At the HSE06 ΔSCF on r²SCAN geometries level, a Zn atom (neighbours O at 1.87, 1.89, 2.09 and 2.12 Å; nearest metal In at 2.93 Å; 2.89 Å from the defect) at interstitial H (charge +1; as a hydroxyl; nearest metals In at 2.8 Å, Zn at 2.9 Å, In at 3.0 Å, Zn at 3.0 Å and In at 3.1 Å) in reduced-density amorphous InGaZnO₄ (ρ = 5.24 g cm⁻³) (remark: not checked against measurements; a learned potential made the glass; includes a lasting rearrangement of the glass; without the cell's charged background, about 0.2 eV higher per unit of positive charge) shows a zinc 2p core-level binding energy minus its mean value in the film without defects of 0.12 eV.